Calculated properties

[DFT-LDA] monoclinic (P21/c) ZrO2 with Sc on 6.25% of the cation sites and V on 6.25% of the cation sites, stress-free, one quasi-random Zr28Sc2V2O64 cell (remark: not checked against measurements): min(apc, bpc, cpc) = 5.050 Å, intermediate pseudocubic lattice parameter = 5.153 Å, largest of the three pseudocubic cell lengths = 5.225 Å
[DFT (r2SCAN)] Hf0.5Zr0.5O2:Ce (Pca2₁, Ce on 6.25% of cation sites), in-plane lattice fixed to the polar phase's (001) plane at 0% biaxial strain, most stable orientation of this phase, one Hf15Zr15Ce2O64 special quasirandom structure (remark: not checked against measurements): min(apc, bpc, cpc) = 5.078 Å, intermediate pseudocubic lattice parameter = 5.107 Å, largest of the three pseudocubic cell lengths = 5.286 Å